crystal, symmetry, case, theory, result, measured
Ru5Nb2SiB2, P4/mbm, -, r²SCAN, computed band gap 0.0 eV, -
SnSr3SeS3, R3m, (11-20) surface, r²SCAN, surface energy 0.5 J/m², -
Ni8Cu3Ga4Sn2Ge2, Pm, -, r²SCAN, density 8.40 g/cm³; energy above competing phases 30 meV/atom; cohesive energy 4.17 eV/atom, -
AlLuO3 perovskite, -, -, HSE06, computed least direct gap 7.74 eV; computed band gap with spin-orbit coupling 7.70 eV; density 8.36 g/cm³; energy above competing phases 15 meV/atom, "density 8.34 g/cm³ (perovskite, single crystal)"
ZnBeO2, Pna21, -, r²SCAN, density 4.91 g/cm³; energy above competing phases 27 meV/atom; cohesive energy 5.02 eV/atom, -
Zr4TiCN4, I4/m, dilute Cu solute, r²SCAN, heat of solution of Cu 1.89 eV; heat of solution of Cu at saturation 1.89 eV; change of volume by one atom of Cu -1.6 Å³; excess of the heat at saturation over that from the element 0.00 eV, -
Ru2YP2, I4/mmm, -, r²SCAN, bulk modulus 171 GPa, -
cubic perovskite CrSrO3, -, -, r²SCAN, shear modulus 114 GPa; Young's modulus 286 GPa, -